Simulation summary

compound	case	theory	result
gaseous SiF3O	name: trifluorosiloxy radical	ωB97M-V without VV10//ωB97X-D3(BJ)	dipole moment 0.13 D
gaseous RuC4O4, the monomer of Ru3(CO)12	from the crystal with space group P21/c, 4 formula units per primitive cell	rev-vdW-DF2	dipole moment 0.00 D; harmonic wavenumber of the lowest-frequency vibrational mode 24 cm⁻¹
gaseous RhH(SiH2Cl)Cl(CO)3	-	ωB97X-D3(BJ)	dipole moment 4.24 D
gaseous Al(acac)Cl2	acac: acetylacetonate	PBE0-D3(BJ)	electric dipole moment 7.27 D; orbital energy of the HOMO, ε_HOMO -7.92 eV; computed HOMO-LUMO gap 5.43 eV; E_ZPE 308.6 kJ mol⁻¹; standard entropy S° at 298 K 447 J/(mol K)